Formula; Space group; Case; Method; Remark; Result
rock-salt titanium(III) nitride; -; dilute Al impurity; r²SCAN; it replaces Ti; "solution enthalpy at the solid solubility limit 0.97 eV; ΔV -2.0 Å³ per solute atom"
β-brass (CuZn); -; dilute Mn impurity; r²SCAN; it replaces Zn; "solution enthalpy at the solid solubility limit 0.23 eV; ΔV 1.8 Å³ per solute atom; magnetic moment of the solute atom 3.9 Bohr magnetons"
SrCu₄Sn₂ intermetallic; #140; dilute Si impurity; r²SCAN; it replaces Sn; "solution enthalpy at the solid solubility limit 0.35 eV; ΔV -10.3 Å³ per solute atom"
D022 TiAl3; I4/mmm; dilute Co solute; r²SCAN; it replaces Ti; "solution enthalpy at the solid solubility limit 1.24 eV; ΔV -7.2 Å³ per solute atom; magnetic moment of the solute atom 1.3 Bohr magnetons"
Sc5Ge4; Pnma; dilute B solute on Ge's site; r²SCAN; -; "solution enthalpy at the solid solubility limit 1.85 eV; ΔV -13.5 Å³ per solute atom"
1T-palladium ditelluride; -; dilute Au impurity; r²SCAN+rVV10; it replaces Pd; "solution enthalpy at the solid solubility limit 0.14 eV; ΔV 0.0 Å³ per solute atom"
calcium cobalt germanide CaCo₂Ge₂; #139; dilute Ni impurity; r²SCAN; it replaces Co; "solution enthalpy at the solid solubility limit 0.08 eV; ΔV 1.2 Å³ per solute atom; magnetic moment of the solute atom 0.1 Bohr magnetons"
AlB2-type scandium diboride; -; dilute Mn impurity; r²SCAN; it replaces Sc; "solution enthalpy at the solid solubility limit 0.99 eV; ΔV -5.5 Å³ per solute atom; magnetic moment of the solute atom 3.4 Bohr magnetons"
barium niobium oxide BaNb₇O₉; #123; dilute Sc impurity; r²SCAN; it replaces Nb; "solution enthalpy at the solid solubility limit 0.90 eV; ΔV 2.3 Å³ per solute atom"
Zr3RuO; Cmcm; dilute Au solute; r²SCAN; it replaces Ru; "solution enthalpy at the solid solubility limit -0.05 eV; ΔV 3.4 Å³ per solute atom"
WC-type molybdenum mononitride; -; dilute O substituting for N; r²SCAN; -; "solution enthalpy at the solid solubility limit 1.63 eV; ΔV 3.0 Å³ per solute atom"
Ca₂Zn₁₅Ga₂ intermetallic; #166; dilute Mn impurity; r²SCAN; it replaces Zn; "solution enthalpy at the solid solubility limit 0.08 eV; ΔV 1.4 Å³ per solute atom; magnetic moment of the solute atom 3.6 Bohr magnetons"
AgAu₂ intermetallic; #71; dilute Mn impurity; r²SCAN; it replaces Ag; "solution enthalpy at the solid solubility limit 0.21 eV; ΔV -1.5 Å³ per solute atom; magnetic moment of the solute atom 4.4 Bohr magnetons"
barium ruthenium germanide BaRu₂Ge₂; #70; dilute Ir impurity; r²SCAN; it replaces Ru; "solution enthalpy at the solid solubility limit -0.14 eV; ΔV -0.2 Å³ per solute atom"
MnCoGe; P3m1; dilute Sn solute; r²SCAN; it replaces Ge; "solution enthalpy at the solid solubility limit 0.79 eV; ΔV 7.9 Å³ per solute atom"
AlB2-type HfB2; P6/mmm; dilute Te solute; r²SCAN; it replaces Hf; "solution enthalpy at the solid solubility limit 6.37 eV; ΔV 6.1 Å³ per solute atom"
nickel palladium silicide NiPd₃Si₄; #11; dilute Sc impurity; r²SCAN; it replaces Si; "solution enthalpy at the solid solubility limit 1.57 eV; ΔV 6.3 Å³ per solute atom"
cobalt iron silicide Co₂FeSi; #225; dilute Sr impurity; r²SCAN; it replaces Fe; "solution enthalpy at the solid solubility limit 4.39 eV; ΔV 14.9 Å³ per solute atom"
strontium rhodium germanide SrRh₂Ge₂; #139; dilute P impurity; r²SCAN; it replaces Ge; "solution enthalpy at the solid solubility limit 0.03 eV; ΔV -2.8 Å³ per solute atom"
Ni₃Cu intermetallic; #221; dilute Sn impurity; r²SCAN; it replaces Cu; "solution enthalpy at the solid solubility limit 0.25 eV; ΔV 7.8 Å³ per solute atom"
Pd3S; Cmcm; dilute Mn solute; r²SCAN; it replaces Pd; "solution enthalpy at the solid solubility limit 0.50 eV; ΔV 1.3 Å³ per solute atom; magnetic moment of the solute atom 4.1 Bohr magnetons"
LaNi₂Al₃ intermetallic; #63; dilute Zr impurity; r²SCAN; it replaces La; "solution enthalpy at the solid solubility limit 1.23 eV; ΔV -8.7 Å³ per solute atom"
niobium boride Nb₃B₄; #71; dilute S impurity; r²SCAN; it replaces B; "solution enthalpy at the solid solubility limit 4.07 eV; ΔV 5.8 Å³ per solute atom"
hexagonal tungsten mononitride; #187; dilute S impurity; r²SCAN; it replaces N; "solution enthalpy at the solid solubility limit 2.35 eV; ΔV 9.2 Å³ per solute atom"
Fe2P-type Pd₂Ge; -; dilute Fe impurity; r²SCAN; it replaces Ge; "solution enthalpy at the solid solubility limit 0.49 eV; ΔV -0.1 Å³ per solute atom; magnetic moment of the solute atom 3.6 Bohr magnetons"
WCo₇ intermetallic; #187; dilute Al impurity; r²SCAN; it replaces W; "solution enthalpy at the solid solubility limit -0.38 eV; ΔV -0.5 Å³ per solute atom; magnetic moment of the solute atom -0.1 Bohr magnetons"
niobium vanadium phosphide NbVP; #62; dilute Si impurity; r²SCAN; it replaces P; "solution enthalpy at the solid solubility limit -0.07 eV; ΔV 2.1 Å³ per solute atom"
FePd2Se2; Ibam; dilute Al solute; r²SCAN; it replaces Se; "solution enthalpy at the solid solubility limit 1.15 eV; ΔV -1.2 Å³ per solute atom"
hafnium aluminum silicide Hf₂AlSi₂; #71; dilute Se impurity; r²SCAN; it replaces Si; "solution enthalpy at the solid solubility limit 3.21 eV; ΔV 3.9 Å³ per solute atom"
eta-Mo₃Fe₃N; -; dilute Sb impurity; r²SCAN; it replaces Fe; "solution enthalpy at the solid solubility limit 0.24 eV; ΔV 6.7 Å³ per solute atom"
Nb4Ni2N; Fd-3m; dilute O solute on N's site; r²SCAN; -; "solution enthalpy at the solid solubility limit -0.20 eV; ΔV -0.1 Å³ per solute atom"
YCu2; Imma; dilute Sb solute; r²SCAN; it replaces Cu; "solution enthalpy at the solid solubility limit 1.00 eV; ΔV 12.3 Å³ per solute atom"